{"formula": "interfacial Mg in the Cu(111)/TaN(111) coincidence cell (rocksalt TaN terminated by Ta)", "case": "one impurity atom per 0.72 nm², near-coincidence match of 13:9 surface cells, in-plane rotation 13.9°, misfit accommodated by straining TaN -2.3% and -2.3%", "xc": "r2SCAN", "remark": "this method missed its lab check; an idealized interface, with no sites tried inside the TaN; the partner has distorted; the conductor would break within itself first", "Rice-Wang change in the work of separation per solute atom (negative if embrittling) (solute on the TaN fracture surface) [eV]": -0.58, "change in the work of separation per area (solute on the TaN fracture surface) [J/m²]": -0.13}
{"formula": "amorphous In-Zn oxide (In:Zn = 1:1)", "case": "O atom (bonded to 1 In and 2 Zn; 2.89 Å from the defect) at an O vacancy (charge +2; the missing O was bonded to 4 In; nearest metals In at 2.6 Å, In at 2.7 Å, In at 2.7 Å, In at 2.8 Å and Zn at 3.4 Å)", "xc": "LAK on r²SCAN geometries", "remark": "such values missed their lab check; a learned potential made the glass; includes a lasting rearrangement of the glass", "quadrupole coupling C_Q of ¹⁷O [MHz]": 4.32}